{"formula": "Ga2Mg3O6", "sg": "R3m", "xc": "HSEsol", "computed smallest direct gap [eV]": 4.460}
{"formula": "MgMnCu4Zn2", "sg": "P4/mmm", "case": "+3% biaxial strain in the (100) plane", "xc": "r2SCAN meta-GGA", "computed band gap [eV]": 0.00}
{"formula": "MnFeO3", "sg": "P21/m", "case": "under an applied pressure of 12 GPa", "xc": "HSE06 hybrid DFT", "remark": "doubtful: the k-points may have missed a band edge, or a crossing of bands", "computed band gap [eV]": 0.83}
{"formula": "ordered SnS0.6Te0.4", "sg": "Immm", "xc": "DFT (PBEsol)", "volume [Å³/atom]": 26.6}